Calculated properties

Task: estimate the HISS result for FeCoNi2 in P-3m1 (remark: doubtful: the run may have ended in a false, metastable or unconverged electronic or spin state).
Answer: largest spin moment on one atom 3.187 μB